Computed values

| Compound | Symmetry | Case | Method | Remark | Result |
|---|---|---|---|---|---|
| yttrium platinum aluminum germanide Y3PtAl3Ge2 | P-62m, No. 189 | - | optB88-vdW | - | average DOS within approximately ±0.4 eV of the Fermi level 0.405 states/eV per atom |
| Si3C2Ge | C222, No. 21 | neutral vacant Si site (Va_Si) (next to 3 C and 1 Ge), 24-atom supercell | optB88-vdW | doubtful: a label or description may not fit the structure that was computed | average DOS within approximately ±0.4 eV of the Fermi level 0.076 states/eV per atom |
| intermetallic V4Mo | R-3m, No. 166 | (0001) surface, 17.4 Å thick layer | HSE12s | - | calculated band gap 0.00 eV |
| Sc7Ga3N2 | Cmmm | neutral Ga-on-N antisite, 24-atom cell | r2SCAN+SOC | - | average DOS within approximately ±0.4 eV of the Fermi level 0.581 states/eV per atom |
| Pb2TeSe | Pmma | - | WC | doubtful: it includes the strain energy of another functional's geometry | mixing enthalpy with respect to Cmcm PbTe and Cmcm PbSe 35.03 meV/atom |
| barium copper arsenide BaCuAs | I4_1md, No. 109 | (110) surface, 9.4 Å thick layer | DFT (PBEsol) | - | ionization potential (IP) 3.30 eV |
| SrLaAgSeTe2 | Cmcm, No. 63 | Cl replacing Se (Cl_Se), sublattice concentration 1/6 | hybrid DFT (HSE06) | - | calculated width of the largest electronic gap close to E_F 1.535 eV; calculated energy separation between the highest filled and lowest empty states 0.000 eV |
| silver thallium chromium chloride AgTl2CrCl6 | C2/m, No. 12 | In replacing Tl (In_Tl), sublattice concentration 1/8 | GW (G0W0 from r2SCAN) | - | calculated width of the largest electronic gap close to E_F 3.308 eV; calculated energy separation between the highest filled and lowest empty states 3.308 eV |
| Ba3SiCl2 | Immm, No. 71 | (100) surface, 9.4 Å thick layer | HSEsol | - | CBM depth below vacuum 1.94 eV |
| hafnium tantalum niobium nitride HfTa2NbN4 | P3m1, No. 156 | - | PET-OMat-S (machine-learned potential) | - | isotropic shear modulus μ (Hill approximation) 162.0 GPa; Young's modulus E in the Hill approximation 416.3 GPa; C11 544.8 GPa; C12 210.9 GPa; C13 209.2 GPa; C33 554.4 GPa |
| La2HfO5 | Cmcm | - | hybrid DFT (HSE06) | - | calculated width of the largest electronic gap close to E_F 5.099 eV; calculated energy separation between the highest filled and lowest empty states 5.099 eV |
| palladium germanide Pd3Ge | Pnma, No. 62 | - | SG4 | - | calculated band gap 0.00 eV |
| intermetallic SrRh2Sn2 | I4/mmm, No. 139 | (101) surface, 4.1 Å thick layer | hybrid DFT (HSE06) | - | vacuum work function 4.41 eV |
| Ge2SiC | Pm | neutral C interstitial, 24-atom cell, from the pure elements | DFT (PBEsol) | - | formation energy 2.76 eV |
| NbOBrI2 | C2 | Sn substituting for Nb, 25% Sn | DFT (LDA) | - | calculated width of the largest electronic gap close to E_F 0.684 eV; calculated energy separation between the highest filled and lowest empty states 0.000 eV |
| calcium rhodium fluoride Ca2RhF8 | C2/m, No. 12 | (001) surface, 12.7 Å thick layer | BEEF-vdW | doubtful: it includes the strain energy of another functional's geometry | surface energy 0.45 J m-2 |